First-principles data

Calculations on SrMo2(PO4)3 (space group P-1) with HSE06 yield an electronic permittivity of 3.15, a refractive index of 1.77, a birefringence of 0.080, a reflectance below the gap of 0.078 and an electronic polarisability of 24.6 Å³ per formula unit.

Calculations on La2MgHfO6 (space group P2_1/c) with r2SCAN yield an electronic permittivity of 4.33, an ionic permittivity of 22.2, a refractive index of 2.08, a birefringence of 0.042, a reflectance below the gap of 0.123 and an electronic polarisability of 16.5 Å³ per formula unit.

With r2SCAN, we obtain for SrCaYBiO6 (space group P-1) an electronic permittivity of 4.17, an ionic permittivity of 17.7, a refractive index of 2.04, a birefringence of 0.027, a reflectance below the gap of 0.117 and an electronic polarisability of 17.6 Å³ per formula unit.

With r2SCAN, we obtain for Sr5Ta4O15 (space group P-3c1) an electronic permittivity of 4.20, an ionic permittivity of 29.9, a refractive index of 2.05, a birefringence of 0.114, a reflectance below the gap of 0.118 and an electronic polarisability of 39.4 Å³ per formula unit.

With HSE06, we obtain for NaCl-type TmN an electronic permittivity of 8.05, a refractive index of 2.84, a birefringence of 0.000, a reflectance below the gap of 0.229 and an electronic polarisability of 4.58 Å³ per formula unit.

With r2SCAN, we obtain for Ba3WO5Cl2 (space group Cmcm) an electronic permittivity of 3.33, a refractive index of 1.82, a birefringence of 0.078, a reflectance below the gap of 0.085, an electronic polarisability of 24.2 Å³ per formula unit and a highest polar longitudinal frequency of 943 cm-1.

With r2SCAN and r2SCAN+rVV10, we obtain for Sr6SbP3 (space group P2_1/m) an electronic permittivity of 6.70, an ionic permittivity of 6.55, a refractive index of 2.59, a birefringence of 0.058, a reflectance below the gap of 0.196 and an electronic polarisability of 53.1 Å³ per formula unit.

With r2SCAN and HSE06, we obtain for pyrochlore Dy2Tc2O7 an electronic permittivity of 5.26, an ionic permittivity of 14.9, a refractive index of 2.29, a birefringence of 0.000, a reflectance below the gap of 0.154 and an electronic polarisability of 18.6 Å³ per formula unit.